Computed values

* BaZn(BO3)F [P-6]: r²SCAN (on a learned potential's structures, which DFT didn't relax again where its forces were small, with any size correction from that potential's own relaxations) diffusion barrier of interstitial hydrogen along the most favourable path 1.117 eV
* IrB [P-6m2], N interstitial: r²SCAN E_bind (single N interstitial) -1.43 eV, volume occupied by a single inserted N atom 10.4 Å3, change in the cell's net magnetic moment due to a single nitrogen interstitial 0.00 μB
* (001) HfTi4N4 surface [I4/m]: the study of adsorption in HSE06 (starting from r²SCAN's structures) hydrogen adsorption energy calculated with the HSE06 hybrid functional -0.48 eV, E_ads of OH (HSE06) -1.59 eV, HSE06-calculated ΔE_H* − ΔE_OH* 1.11 eV
* (100) Ni3Si2 surface [Cmcm], ISPIN = 1: r²SCAN electron work function 5.06 eV
* (102) Zr4GaP surface [P4/mcc]: r²SCAN+rVV10 E_surf 2.24 J/m²
* (211) chalcopyrite BeGeAs2 surface: r²SCAN E_surf 1.00 J/m²
* CuRuO4 [I41md]: r²SCAN (remark: the crystal is unstable) energy cost of O2 loss -0.89 eV per molecule
* Cs2CeO3 [Cmc21]: r²SCAN G-modulus 14 GPa, modulus of elasticity 37 GPa
* In24MoAs7Te24 [Cm]: r²SCAN+rVV10 atomic volume 33.0 Å^3/atom
* Ni2SnO4 [Fd-3m]: r²SCAN+U bulk modulus 185 GPa
* Ge3F8 [P21/c], P on Ge's site: the study of a defect in HSE06 (with r²SCAN+rVV10's lattice and size correction) E_C − E_D (HSE06) 1.88 eV, acceptor transition level of the defect above the valence band maximum (HSE06) 4.05 eV, distance of the deepest charge transition level from the closer band edge, calculated with HSE06 1.88 eV
* Sc2SiSe [I41/amd]: r²SCAN+rVV10 G-modulus 55 GPa, modulus of elasticity 135 GPa